First-principles data

Compound & Symmetry & System & Functional & Result \\
\hline
RuIr2NiSi8 & Cmmm & Ga substituting for Ir, 1 in 4 & DFT-LDA & density of states N(E) averaged over approximately E_F ± 0.4 eV 0.291 states/eV per atom \\
CdHfO3 & R3c & - & PBE0 & computed widest DOS gap near the Fermi level E_F 4.820 eV; computed energy gap between occupied and unoccupied states 4.820 eV \\